DFT results

Ir (No. 225), random substitution of iridium by palladium, N_defects/N_sites = 12.0/100 by PBEsol -> shortest Pd–Pd distance 2.70 angstrom, minimum interatomic distance r_min for Pd-Ir pairs 2.68 angstrom, shortest Ir–Ir distance 2.64 angstrom